Relaxed structures from a DFT study of La substituting for Hf at the (-111) twin boundary in monoclinic HfO2

They can include metastable forms and reference structures, such as a clean host or a free molecule. Learned potentials proposed many of the starting structures, and made any amorphous part.

A periodic cell (Hf119LaO240, charge -1), relaxed in r2SCAN:
360
Lattice="10.2331 -6.5272 0 9.9524 6.5272 0 3.0351 1.2752 31.4417" pbc="T T T"
O 10.061 -2.733 0.205
O 6.559 3.796 0.204
O 13.286 3.795 0.203
O 6.315 -0.574 0.391
O 13.044 -0.574 0.394
O 9.539 5.953 0.392
Hf 9.996 -4.94 0.455
Hf 6.493 1.588 0.457
Hf 13.22 1.587 0.456
Hf 8.328 -1.38 0.665
Hf 15.055 -1.379 0.666
Hf 11.551 5.148 0.664
Hf 5.114 -2.07 1.06
Hf 11.842 -2.07 1.06
Hf 8.338 4.458 1.062
O 7.037 -2.937 1.173
O 13.765 -2.937 1.174
Hf 3.313 1.548 1.179
Hf 10.043 1.548 1.179
Hf 16.77 1.547 1.177
O 10.26 3.591 1.172
O 3.527 -0.613 1.509
O 10.256 -0.613 1.509
O 16.983 -0.613 1.51
O 11.561 -4.086 1.761
O 8.057 2.441 1.762
O 14.786 2.441 1.76
O 8.78 -4.907 2.08
O 5.276 1.621 2.081
O 12.004 1.622 2.081
O 8.048 -0.917 2.719
O 14.775 -0.918 2.721
O 11.271 5.609 2.718
O 5.27 -1.759 3.101
O 11.998 -1.758 3.102
O 8.493 4.769 3.103
O 3.075 1.341 3.348
O 9.803 1.341 3.349
O 16.532 1.342 3.348
Hf 3.257 -0.846 3.632
Hf 9.986 -0.845 3.634
Hf 16.712 -0.845 3.634
O 9.823 -2.885 3.743
O 6.32 3.642 3.747
O 13.048 3.642 3.745
Hf 11.775 -3.801 3.904
Hf 8.272 2.726 3.906
Hf 14.999 2.726 3.904
Hf 8.531 -4.443 4.076
Hf 5.027 2.085 4.077
Hf 11.755 2.085 4.079
O 10.48 -5.329 4.254
Hf 6.789 -0.834 4.328
Hf 13.514 -0.833 4.33
O 6.977 1.199 4.256
O 13.704 1.199 4.254
Hf 10.012 5.692 4.328
O 7.018 -3.025 4.637
O 13.746 -3.025 4.637
O 10.241 3.502 4.639
O 4.797 0.058 4.833
O 11.524 0.058 4.837
O 18.253 0.058 4.837
O 8.712 -0.74 5.223
O 15.439 -0.736 5.224
O 11.934 5.788 5.221
O 11.562 -3.33 5.887
O 8.06 3.196 5.891
O 14.787 3.193 5.888
O 8.761 -4.164 6.257
O 5.258 2.365 6.258
O 11.984 2.366 6.26
O 6.538 -1.055 6.476
O 13.265 -1.054 6.477
O 9.761 5.472 6.476
Hf 6.774 -3.248 6.785
Hf 13.502 -3.248 6.785
Hf 9.996 3.279 6.791
O 3.078 1.243 6.881
O 9.806 1.243 6.887
O 16.536 1.244 6.893
Hf 5.03 0.354 7.033
Hf 11.753 0.354 7.042
Hf 18.485 0.352 7.033
Hf 1.781 -0.307 7.224
Hf 8.509 -0.309 7.229
Hf 15.236 -0.307 7.228
O 3.73 -1.198 7.353
O 10.46 -1.2 7.361
O 17.187 -1.198 7.357
Hf 10.267 -3.236 7.472
Hf 6.764 3.294 7.475
Hf 13.49 3.295 7.472
O 10.505 -5.426 7.775
O 7.006 1.102 7.777
O 13.728 1.102 7.777
O 8.283 -2.326 7.987
O 15.011 -2.322 7.987
O 11.507 4.205 7.99
O 12.206 -3.151 8.358
O 8.702 3.38 8.367
O 15.43 3.387 8.359
O 4.825 0.785 9.016
O 11.545 0.79 9.032
O 18.288 0.777 9.03
O 2.013 -0.018 9.405
O 8.748 -0.023 9.409
O 15.472 -0.016 9.411
O 10.028 -3.456 9.614
O 6.516 3.072 9.611
O 13.252 3.072 9.613
Hf 6.763 0.887 9.935
Hf 13.471 0.882 9.928
Hf 20.207 0.87 9.932
O 6.57 -1.151 10.007
O 13.289 -1.152 9.988
O 9.787 5.368 10.011
Hf 8.514 -2.042 10.186
Hf 15.238 -2.04 10.18
Hf 11.735 4.489 10.187
Hf 11.994 -2.679 10.352
Hf 8.489 3.824 10.374
Hf 15.224 3.847 10.354
O 13.941 -3.596 10.493
O 10.451 2.932 10.508
O 17.172 2.923 10.489
Hf 3.552 0.89 10.611
Hf 10.257 0.899 10.643
Hf 17.011 0.887 10.624
O 10.468 -1.289 10.909
O 17.196 -1.299 10.904
O 13.694 5.231 10.904
O 11.774 -4.73 11.148
O 8.27 1.804 11.144
O 15.002 1.801 11.147
O 5.469 0.976 11.501
O 12.213 0.97 11.527
O 18.953 0.968 11.539
O 8.282 -1.625 12.176
O 14.989 -1.579 12.163
O 11.498 4.975 12.169
O 12.213 -2.404 12.481
O 8.7 4.125 12.51
O 15.452 4.129 12.488
O 3.287 0.656 12.739
O 16.753 0.657 12.737
O 10.009 0.654 12.764
O 10.017 -3.548 13.103
Hf 10.236 -1.5 13.08
Hf 16.953 -1.504 13.072
O 6.489 2.987 13.072
O 13.251 2.989 13.074
Hf 13.452 5.023 13.084
Hf 11.937 -4.417 13.192
Hf 15.171 2.111 13.194
Hf 8.43 2.128 13.32
Hf 5.219 1.411 13.558
Hf 11.959 1.428 13.57
Hf 18.678 1.427 13.603
O 7.172 0.555 13.708
Hf 7.049 -1.54 13.793
Hf 13.784 -1.546 13.8
O 13.961 0.621 13.826
Hf 10.268 4.976 13.789
O 20.681 0.62 13.873
O 10.328 2.816 13.968
O 13.709 -3.751 14.051
O 16.95 2.758 14.064
O 5.094 -0.684 14.29
O 11.864 -0.673 14.273
O 18.564 -0.688 14.315
O 8.962 -1.263 14.639
O 15.679 -1.254 14.616
O 12.175 5.23 14.656
O 5.367 2.21 15.433
O 12.124 2.256 15.445
O 8.188 2.717 15.362
O 18.847 2.26 15.464
O 11.644 -3.232 15.672
O 14.863 3.281 15.664
O 10.144 4.603 15.949
O 7.016 -1.9 15.973
O 13.759 -1.92 15.992
O 10.336 0.381 16.101
O 17.051 0.431 16.144
O 3.583 0.37 16.15
Hf 10.196 2.426 16.242
Hf 13.683 -4.064 16.283
Hf 16.894 2.496 16.295
Hf 5.056 -1.12 16.436
Hf 11.81 -1.099 16.439
Hf 18.574 -0.956 16.506
Hf 8.499 -0.498 16.648
Hf 15.236 -0.523 16.654
Hf 11.721 6.01 16.653
O 6.51 0.325 16.822
O 13.244 0.349 16.786
Hf 10.22 -4.048 16.939
O 19.988 0.411 16.9
Hf 6.724 2.365 16.891
Hf 13.435 2.412 16.934
O 16.777 -1.989 17.017
O 9.937 -1.897 17.232
O 13.151 4.588 17.229
O 12.13 -4.988 17.463
O 8.663 1.536 17.511
O 15.334 1.554 17.463
O 11.407 2.529 17.877
O 4.676 2.582 17.867
O 18.125 2.667 17.878
O 12.118 -1.667 18.414
O 8.842 4.829 18.359
O 15.364 4.848 18.42
O 14.817 -0.781 18.74
O 8.2 -0.818 18.797
O 11.468 5.701 18.789
O 6.845 2.404 19.045
O 10.395 -3.887 19.088
O 13.625 2.621 19.095
O 17.108 0.523 19.285
Hf 10.171 -1.715 19.374
O 3.649 0.31 19.421
O 10.395 0.319 19.445
Hf 13.415 4.794 19.373
La 16.913 -1.762 19.47
Hf 11.901 -5.326 19.605
Hf 8.418 1.18 19.635
Hf 15.153 1.238 19.609
Hf 4.892 1.839 19.815
Hf 11.652 1.879 19.819
Hf 18.382 1.929 19.817
O 13.134 -3.791 19.954
Hf 6.682 -1.719 20.048
Hf 13.38 -1.747 20.032
Hf 9.982 4.783 20.043
O 9.686 2.746 20.051
O 16.4 2.794 20.095
O 19.932 0.466 20.344
O 6.436 0.404 20.414
O 13.168 0.455 20.369
O 8.667 -2.587 20.606
O 11.91 3.894 20.592
O 15.202 -2.75 20.673
O 11.461 -1.797 20.952
O 14.688 4.749 20.959
O 8.201 4.87 21.103
O 8.64 0.696 21.633
O 15.388 0.653 21.585
O 11.875 7.243 21.612
O 4.702 1.537 22.02
O 11.438 1.571 22.005
O 18.168 1.566 21.986
O 6.925 -1.536 22.232
O 13.626 -1.519 22.23
O 10.282 5.021 22.306
Hf 13.419 0.644 22.5
Hf 20.153 0.635 22.497
Hf 6.686 0.659 22.524
O 6.896 2.715 22.547
O 10.391 -3.834 22.592
O 13.645 2.686 22.583
Hf 8.436 -2.944 22.777
Hf 15.143 -2.944 22.78
Hf 11.686 3.583 22.795
Hf 11.678 -2.287 22.944
Hf 14.927 4.238 22.937
Hf 8.222 4.235 22.985
O 16.465 -1.41 23.119
O 9.729 -1.398 23.151
Hf 3.194 0.636 23.206
Hf 9.927 0.649 23.211
Hf 16.66 0.633 23.192
O 12.988 5.123 23.157
O 13.195 -3.69 23.52
O 9.703 2.823 23.535
O 16.428 2.82 23.515
O 11.905 -0.262 23.735
O 18.642 -0.266 23.748
O 5.198 -0.274 23.751
O 7.981 0.613 24.118
O 14.718 0.585 24.09
O 21.437 0.611 24.108
O 15.377 -3.446 24.78
O 11.875 3.099 24.784
O 18.597 3.1 24.772
O 11.454 -2.598 25.131
O 14.687 3.919 25.132
O 7.954 3.927 25.158
O 3.438 0.863 25.369
O 10.168 0.863 25.377
O 16.893 0.86 25.363
Hf 13.434 -3.485 25.677
O 6.925 -1.447 25.697
O 13.652 -1.446 25.687
Hf 9.933 3.042 25.693
Hf 16.659 3.041 25.673
O 10.146 5.083 25.698
Hf 11.688 -0.576 25.892
Hf 18.414 -0.572 25.901
Hf 14.912 5.949 25.89
Hf 8.196 0.102 26.089
Hf 14.926 0.103 26.077
Hf 11.42 6.632 26.079
Hf 9.938 -3.496 26.333
O 6.227 0.976 26.3
O 12.961 0.98 26.279
O 19.685 0.982 26.293
Hf 6.431 3.026 26.342
Hf 13.171 3.03 26.338
O 9.713 -1.313 26.611
O 16.439 -1.311 26.612
O 12.939 5.215 26.608
O 11.912 -4.392 26.915
O 8.408 2.13 26.925
O 15.138 2.13 26.916
O 14.702 -3.534 27.297
O 11.205 2.988 27.3
O 17.929 2.985 27.292
O 18.662 -1.251 27.838
O 11.936 -1.249 27.832
O 15.159 5.271 27.834
O 7.987 -0.219 28.236
O 14.713 -0.218 28.228
O 11.21 6.31 28.23
O 10.178 -3.29 28.471
O 6.67 3.237 28.478
O 13.404 3.236 28.474
Hf 9.897 -1.108 28.767
Hf 16.623 -1.107 28.768
Hf 13.121 5.419 28.764
O 3.379 0.961 28.852
O 10.108 0.961 28.856
O 16.836 0.96 28.854
Hf 14.845 1.82 29.047
Hf 21.572 1.822 29.045
Hf 8.115 1.82 29.052
Hf 4.811 2.412 29.261
Hf 11.543 2.413 29.264
Hf 18.27 2.414 29.258
Hf 13.163 -1.15 29.425
Hf 9.658 5.378 29.427
Hf 16.385 5.375 29.425
O 6.283 0.921 29.585
O 13.014 0.921 29.586
O 19.741 0.922 29.583
O 13.092 -3.309 29.713
O 9.587 3.218 29.716
O 16.316 3.217 29.713
O 8.462 -1.953 30.039
O 15.188 -1.944 30.044
O 11.686 4.576 30.037
O 11.215 -0.948 30.252
O 17.942 -0.947 30.254
O 14.437 5.58 30.252
O 11.122 -3.912 31.056
O 7.618 2.615 31.058
O 14.347 2.615 31.057
O 4.732 1.984 31.418
O 11.462 1.983 31.42
O 18.19 1.982 31.418

A periodic cell (Hf119LaO240, charge -1), relaxed in r2SCAN:
360
Lattice="10.2331 -6.5272 0 9.9524 6.5272 0 3.0351 1.2752 31.4417" pbc="T T T"
O 10.057 -2.709 0.21
O 6.551 3.818 0.21
O 13.28 3.819 0.21
O 6.314 -0.551 0.397
O 13.041 -0.551 0.396
O 9.538 5.976 0.397
Hf 9.995 -4.918 0.465
Hf 6.49 1.61 0.466
Hf 13.217 1.61 0.465
Hf 8.325 -1.356 0.677
Hf 15.053 -1.356 0.676
Hf 11.55 5.171 0.677
Hf 5.112 -2.047 1.067
Hf 11.84 -2.047 1.068
Hf 8.336 4.479 1.066
O 7.036 -2.914 1.176
O 13.764 -2.914 1.175
Hf 3.311 1.571 1.188
Hf 10.039 1.57 1.188
Hf 16.767 1.57 1.186
O 10.26 3.613 1.176
O 3.529 -0.589 1.512
O 10.256 -0.59 1.512
O 16.985 -0.59 1.511
O 11.562 -4.065 1.763
O 8.057 2.463 1.763
O 14.786 2.463 1.762
O 8.78 -4.883 2.082
O 5.275 1.646 2.084
O 12.003 1.644 2.084
O 8.051 -0.896 2.722
O 14.778 -0.895 2.721
O 11.276 5.631 2.721
O 5.274 -1.736 3.105
O 12.002 -1.737 3.106
O 8.497 4.79 3.104
O 3.078 1.363 3.352
O 9.805 1.363 3.352
O 16.535 1.363 3.35
Hf 3.263 -0.823 3.64
Hf 9.989 -0.824 3.641
Hf 16.718 -0.823 3.638
O 9.83 -2.864 3.745
O 6.324 3.664 3.747
O 13.053 3.664 3.743
Hf 11.78 -3.779 3.913
Hf 8.274 2.749 3.915
Hf 15.004 2.749 3.911
Hf 8.537 -4.421 4.083
Hf 5.032 2.107 4.086
Hf 11.758 2.11 4.085
O 10.486 -5.309 4.253
Hf 6.794 -0.813 4.337
Hf 13.52 -0.813 4.334
O 6.981 1.22 4.255
O 13.709 1.221 4.255
Hf 10.017 5.712 4.334
O 7.027 -3.003 4.637
O 13.754 -3.003 4.638
O 10.246 3.525 4.638
O 4.804 0.079 4.838
O 11.531 0.08 4.836
O 18.26 0.077 4.836
O 1.99 -0.719 5.224
O 8.719 -0.719 5.225
O 15.445 -0.715 5.221
O 11.573 -3.313 5.891
O 8.066 3.214 5.893
O 14.796 3.223 5.887
O 8.775 -4.146 6.254
O 5.268 2.388 6.262
O 11.992 2.389 6.256
O 6.548 -1.034 6.481
O 13.274 -1.037 6.476
O 9.77 5.493 6.475
Hf 6.787 -3.228 6.789
Hf 13.513 -3.228 6.792
Hf 10.001 3.301 6.797
O 3.088 1.262 6.877
O 9.817 1.261 6.891
O 16.548 1.264 6.883
Hf 5.04 0.375 7.038
Hf 11.766 0.374 7.034
Hf 18.495 0.371 7.035
Hf 1.792 -0.286 7.231
Hf 8.523 -0.294 7.242
Hf 15.246 -0.286 7.229
O 3.744 -1.176 7.361
O 10.478 -1.185 7.353
O 17.195 -1.176 7.352
Hf 10.275 -3.219 7.479
Hf 6.772 3.318 7.489
Hf 13.5 3.315 7.474
O 10.516 -5.408 7.776
O 7.018 1.122 7.781
O 13.742 1.128 7.757
O 8.297 -2.317 7.987
O 15.018 -2.3 7.994
O 11.52 4.226 7.991
O 12.22 -3.143 8.366
O 8.711 3.416 8.363
O 15.446 3.397 8.358
O 4.828 0.821 9.019
O 11.572 0.813 9.023
O 18.297 0.802 9.028
O 2.032 0.01 9.408
O 8.781 -0.04 9.392
O 15.484 0.011 9.399
O 10.039 -3.438 9.615
O 6.516 3.098 9.615
O 13.272 3.099 9.608
Hf 6.775 0.903 9.931
Hf 13.502 0.904 9.922
Hf 20.217 0.89 9.935
O 6.582 -1.134 9.989
O 13.294 -1.134 9.969
O 9.804 5.391 9.987
Hf 8.529 -2.02 10.202
Hf 15.241 -2.012 10.199
Hf 11.746 4.512 10.191
Hf 12.006 -2.656 10.356
Hf 8.5 3.852 10.384
Hf 15.239 3.874 10.354
O 13.957 -3.572 10.539
O 17.19 2.947 10.502
O 10.479 2.96 10.527
Hf 3.574 0.908 10.619
Hf 10.311 0.916 10.624
Hf 17.029 0.906 10.621
O 10.48 -1.289 10.914
O 17.178 -1.273 10.895
O 13.699 5.249 10.919
O 8.321 1.81 11.011
O 11.781 -4.707 11.147
O 15.029 1.817 11.138
O 5.491 0.962 11.527
O 12.296 1.033 11.522
O 18.964 0.991 11.544
O 8.275 -1.539 12.199
O 14.958 -1.448 12.167
O 11.485 4.999 12.176
O 12.219 -2.376 12.501
O 15.475 4.126 12.474
O 8.686 4.255 12.482
O 10.208 0.614 12.726
O 3.28 0.686 12.749
O 16.77 0.676 12.745
O 10.007 -3.522 13.118
Hf 10.248 -1.474 13.098
Hf 16.946 -1.476 13.071
O 13.28 3.006 13.129
O 6.265 3.066 13.052
Hf 13.437 5.033 13.1
Hf 11.921 -4.399 13.18
Hf 15.184 2.105 13.172
La 8.42 2.032 13.401
Hf 18.686 1.432 13.626
Hf 5.136 1.46 13.594
Hf 12.003 1.454 13.613
Hf 7.008 -1.564 13.828
Hf 13.796 -1.526 13.829
Hf 10.275 4.999 13.806
O 6.912 0.47 13.932
O 13.981 0.643 13.894
O 20.677 0.66 13.883
O 13.648 -3.735 14.123
O 16.908 2.749 14.115
O 10.447 2.913 14.086
O 11.886 -0.676 14.342
O 18.574 -0.646 14.341
O 4.979 -0.831 14.372
O 8.943 -1.181 14.646
O 15.692 -1.249 14.673
O 12.165 5.296 14.666
O 12.164 2.219 15.535
O 5.364 2.286 15.485
O 18.832 2.3 15.483
O 11.627 -3.204 15.774
O 8.157 3.291 15.751
O 14.89 3.269 15.804
O 7.019 -1.889 16.026
O 13.748 -1.891 16.043
O 10.307 0.428 16.135
O 10.237 4.644 16.064
O 3.584 0.42 16.18
O 17.047 0.408 16.182
Hf 13.651 -4.036 16.323
Hf 10.228 2.503 16.331
Hf 16.88 2.476 16.324
Hf 5.044 -1.091 16.473
Hf 11.79 -1.078 16.479
Hf 18.518 -1.085 16.479
Hf 8.479 -0.489 16.683
Hf 15.218 -0.504 16.692
Hf 11.706 6.038 16.68
O 6.489 0.369 16.906
O 13.241 0.35 16.933
O 19.948 0.38 16.886
Hf 10.192 -4.084 16.98
Hf 6.686 2.432 16.977
Hf 13.458 2.422 17.012
O 9.916 -1.883 17.279
O 16.655 -1.911 17.28
O 13.142 4.623 17.281
O 12.11 -4.979 17.527
O 8.623 1.548 17.52
O 15.357 1.522 17.556
O 4.661 2.584 17.921
O 11.404 2.592 17.941
O 18.118 2.588 17.924
O 12.122 -1.659 18.469
O 8.619 4.883 18.471
O 15.345 4.861 18.474
O 8.192 -0.801 18.847
O 11.415 5.726 18.844
O 14.93 -0.816 18.855
O 10.389 -3.88 19.144
O 6.886 2.641 19.139
O 13.622 2.64 19.169
Hf 10.165 -1.694 19.41
Hf 16.897 -1.7 19.411
Hf 13.39 4.832 19.41
O 17.107 0.347 19.488
O 3.644 0.351 19.472
O 10.379 0.353 19.47
Hf 8.404 1.229 19.645
Hf 11.904 -5.3 19.651
Hf 15.137 1.219 19.667
Hf 4.912 1.908 19.846
Hf 18.369 1.911 19.85
Hf 11.646 1.907 19.866
O 13.184 -3.755 20.066
Hf 6.668 -1.715 20.063
Hf 13.399 -1.719 20.064
O 9.683 2.774 20.065
O 16.411 2.771 20.077
Hf 9.896 4.813 20.065
O 6.435 0.47 20.388
O 13.165 0.462 20.396
O 19.892 0.471 20.39
O 8.654 -2.599 20.627
O 15.385 -2.607 20.63
O 11.877 3.93 20.63
O 11.459 -1.765 20.984
O 18.19 -1.772 20.985
O 14.682 4.767 20.987
O 8.622 0.737 21.642
O 11.845 7.263 21.645
O 15.351 0.73 21.656
O 4.692 1.597 22.023
O 11.42 1.599 22.026
O 18.15 1.599 22.027
O 6.91 -1.503 22.236
O 13.639 -1.505 22.237
O 10.134 5.026 22.237
Hf 6.674 0.683 22.53
Hf 13.405 0.681 22.539
Hf 20.132 0.684 22.533
O 10.376 -3.801 22.615
O 6.871 2.724 22.619
O 13.599 2.725 22.615
Hf 8.417 -2.908 22.795
Hf 15.147 -2.91 22.795
Hf 11.642 3.621 22.798
Hf 11.671 -2.259 22.961
Hf 8.167 4.268 22.962
Hf 14.896 4.268 22.961
O 9.715 -1.368 23.159
O 16.444 -1.368 23.161
Hf 3.182 0.676 23.226
Hf 9.907 0.675 23.226
Hf 16.642 0.675 23.232
O 12.939 5.16 23.163
O 13.18 -3.665 23.533
O 9.676 2.864 23.534
O 16.404 2.863 23.534
O 5.167 -0.242 23.748
O 11.895 -0.242 23.749
O 18.625 -0.242 23.75
O 7.963 0.625 24.122
O 14.693 0.627 24.129
O 21.42 0.627 24.124
O 15.355 -3.401 24.787
O 11.852 3.126 24.787
O 18.58 3.127 24.786
O 11.439 -2.571 25.145
O 7.935 3.955 25.147
O 14.663 3.956 25.146
O 3.423 0.892 25.38
O 10.15 0.892 25.38
O 16.881 0.892 25.383
Hf 13.417 -3.452 25.694
O 6.906 -1.415 25.702
O 13.634 -1.414 25.704
Hf 9.913 3.074 25.695
Hf 16.641 3.075 25.694
O 10.13 5.112 25.702
Hf 11.672 -0.549 25.91
Hf 18.401 -0.55 25.911
Hf 14.896 5.978 25.909
Hf 8.183 0.131 26.102
Hf 14.911 0.131 26.105
Hf 11.407 6.659 26.102
Hf 9.923 -3.47 26.347
O 6.212 1.008 26.299
O 12.939 1.008 26.302
O 19.669 1.008 26.3
Hf 6.418 3.057 26.347
Hf 13.147 3.057 26.348
O 9.699 -1.284 26.62
O 16.427 -1.284 26.621
O 12.923 5.244 26.62
O 11.897 -4.367 26.925
O 8.392 2.16 26.926
O 15.12 2.161 26.926
O 14.692 -3.508 27.303
O 11.187 3.02 27.304
O 17.915 3.02 27.303
O 11.924 -1.23 27.842
O 18.653 -1.231 27.842
O 15.148 5.298 27.841
O 7.975 -0.192 28.241
O 14.703 -0.192 28.243
O 11.198 6.336 28.241
O 10.164 -3.265 28.481
O 6.66 3.262 28.481
O 13.388 3.263 28.482
Hf 9.886 -1.082 28.779
Hf 16.615 -1.083 28.78
Hf 13.11 5.445 28.779
O 3.368 0.986 28.857
O 10.097 0.986 28.857
O 16.826 0.986 28.857
Hf 8.105 1.848 29.062
Hf 14.833 1.849 29.063
Hf 21.561 1.849 29.062
Hf 4.803 2.437 29.271
Hf 11.531 2.437 29.271
Hf 18.259 2.437 29.271
Hf 13.152 -1.128 29.437
Hf 9.648 5.4 29.437
Hf 16.376 5.4 29.436
O 6.273 0.946 29.589
O 13.001 0.946 29.59
O 19.73 0.946 29.589
O 13.084 -3.284 29.718
O 9.58 3.243 29.719
O 16.308 3.243 29.719
O 8.452 -1.922 30.049
O 15.181 -1.924 30.048
O 11.676 4.607 30.05
O 11.207 -0.923 30.259
O 17.936 -0.924 30.258
O 14.431 5.604 30.258
O 11.119 -3.891 31.06
O 7.614 2.636 31.061
O 14.342 2.637 31.061
O 4.73 2.007 31.422
O 11.458 2.007 31.422
O 18.186 2.007 31.422
